DFT results

formula; case; theory; remark; isotropic component of the ⁹¹Zr hyperfine tensor [MHz]
baddeleyite (ZrO2); nickel atom occupying a zirconium lattice site, charge -2, spin 1, about C1 symmetry, nucleus: Zr with 7 O at 1.97 to 2.33 Å, 3.8 Å from the atom with the most spin; r²SCAN on HSE06 geometries; "hardly checked against measurements for such a metal; the isotropic part is numerically unsure by about 3 MHz; the isotropic part lacks core polarization; in a test radical the isotropic part was over 25% off the all-electron value"; -4.78